DFT results

- Ba3Zn3Si2 [Cmcm]: r²SCAN real part of the dielectric function at 633 nm 1.2, imaginary part of the relative permittivity at 633 nm 14
- TaFe4Sn [F-43m]: r²SCAN real part of the dielectric function at 633 nm 5.7, imaginary part of the relative permittivity at 633 nm 28
- CaCu5-type GdFe$_{5}$: r²SCAN real part of the dielectric function at 633 nm -0.34, imaginary part of the relative permittivity at 633 nm 20
- Y$_{3}$NiPt$_{2}$Zn$_{3}$ [P$\bar{6}$2m]: r²SCAN real part of the dielectric function at 633 nm -0.15, imaginary part of the relative permittivity at 633 nm 14
- La$_{2}$IrPd [P2$_{1}$/m]: r²SCAN real part of the dielectric function at 633 nm 6.9, imaginary part of the relative permittivity at 633 nm 21
- HfNb$_{5}$Mo$_{4}$ [P4/mmm]: r²SCAN real part of the dielectric function at 633 nm -2.2, imaginary part of the relative permittivity at 633 nm 26
- Ta$_{5}$VIr$_{2}$ [P$\bar{4}$m2]: r²SCAN real part of the dielectric function at 633 nm 3.3, imaginary part of the relative permittivity at 633 nm 40
- BaCa$_{2}$Zn [P4mm]: r²SCAN real part of the dielectric function at 633 nm -8.6, imaginary part of the relative permittivity at 633 nm 8.0